CdSSeZn in P3m1, No. 156, (11-20) in-plane biaxial strain of +3%, no out-of-plane cell relaxation
functional: LDA
electron band mass: 0.08 m_e

ordered In$_{0.25}$Al$_{0.75}$N in P3m1, No. 156, pressurized to 2 GPa
functional: PBE+D4
electron band mass: 0.27 m_e

LiBiI4 in Imma, +1% biaxial strain in the (001) plane
functional: PBE+D3(BJ)
electron band mass: 0.39 m_e

MoSeTe in R3m, No. 160, shear strain of +1.5% between the [1-100] and [0001] directions
functional: PW91
remark: doubtful
electron band mass: 0.54 m_e

AlN$_{4}$Sc$_{2}$Y in I4/mmm, No. 139
functional: vdW-DF
electron band mass: 0.28 m_e

GaIn$_{2}$O$_{6}$Sc in P-6m2, No. 187
functional: rVV10
electron band mass: 0.22 m_e

AgCs$_{2}$F$_{6}$Y in Fm-3m, No. 225
functional: r2SCAN
electron band mass: 0.54 m_e

O$_{5}$Ta$_{2}$ in Pmm2, No. 25, uniaxial [100] strain of -1.5%
functional: PBE
electron band mass: 0.57 m_e

Ge$_{3}$SeSnTe$_{3}$ in Cm, No. 8, (001) in-plane biaxial strain of +2%, no out-of-plane cell relaxation
functional: LDA
remark: doubtful
electron band mass: 0.22 m_e

Al$_{2}$BiLaO$_{6}$ in I-42m, No. 121
functional: r2SCAN
electron band mass: 0.31 m_e

Ba$_{2}$O$_{6}$SnTi in P4/mmm, No. 123, uniaxial [110] strain of +3%
functional: LAK
remark: doubtful
electron band mass: 0.81 m_e

CCaN$_{2}$ in R-3m, No. 166, -0.5% (0001) biaxial strain
functional: r2SCAN
electron band mass: 0.59 m_e

Ba$_{4}$O$_{15}$PbSn$_{5}$ in P4/mmm, No. 123
functional: LAK
electron band mass: 0.25 m_e

BiSbSe3 in Cm
functional: PBE+D3(BJ)
remark: doubtful: the gap is so narrow that the bands may be inverted
electron band mass: 0.15 m_e

GaAl2B2As5 in Imm2, -2% uniaxial strain along [100]
functional: PBEsol
remark: doubtful: the gap is so narrow that the bands may be inverted
electron band mass: 0.36 m_e

β-Y2Si2O7 in C2/m
functional: SCAN
electron band mass: 0.54 m_e